| Crystal | Symmetry | Case | Theory | Remark | Result |
|---|---|---|---|---|---|
| tetragonal Ba2MgCu3As4 | P-4m2, tetragonal | neutral V_{Cu} (4-fold site), 30-atom supercell | r2SCAN+rVV10+SOC | - | density of states within about 0.4 eV of the Fermi energy 0.313 states/eV per atom |
| tetragonal LaRhNiGa2 | P4/nmm, tetragonal | - | MACE-MPA-0 (machine-learned potential) | - | compression modulus 86 GPa |
| rhombohedral Ca2BiSb | R3m, rhombohedral | - | DFT (PBEsol) | - | volume 33 Å3/atom |
| tetragonal Sr2Zr2Sb2OF2 | I4/mmm, tetragonal | - | r2SCAN meta-GGA | - | computed band gap 0.0 eV |
| hexagonal mercuric oxide | - | Ir_{Hg}, site fraction 1/12 | MACE-MPA-0 (machine-learned potential) | doubtful: it includes the strain energy of another functional's geometry | ΔE_sub 1.5 eV |
| rhombohedral Ti2NAs(11-20) surface | R3m, rhombohedral | thickness t = 4.7 Å | DFT (PBEsol) | - | specific surface energy 2.0 J/m^2 |
| tetragonal MoCo3Al2(110) surface | P4/mmm, tetragonal | thickness t = 5.8 Å | DFT (PBEsol) | - | workfunction 4.8 eV |
| tetragonal NbV4W5 | P4/mmm, tetragonal | - | HSEsol | - | computed band gap 0.0 eV |
| trigonal CrTiHfN3 | P3m1, trigonal | neutral V_{Hf}, 24-atom supercell | MN15-L | not the ground state | density of states within about 0.4 eV of the Fermi energy 0.242 states/eV per atom; spin polarisation near the Fermi level 0.56 %; maximum local spin moment 3.062 μB |
| germanium | - | Nb_{Ge}, site fraction 1/32 | r2SCAN meta-GGA | - | length of lattice vector a 5.698 Å; mean dopant–neighbour distance over the 4 closest atoms 2.538 Å; relative change in volume per atom 1.236 % |
| MoMnIr2 | P4/mmm | neutral Mo vacancy, 32-atom cell | DFT (PBEsol) | doubtful | mean radial shift ⟨Δr⟩ of the defect's first neighbours (negative if inward) -0.008 Å; maximum host-atom displacement 0.031 Å |
| Cu5Zn6 | Immm | (010) surface, 9.4 Å film | SG4 | doubtful | density of states within about 0.2 eV of the Fermi energy 0.306 states/eV per atom |